Computed values

## NbP [P-6m2]
PBE results
volume: 16.1 Å³/atom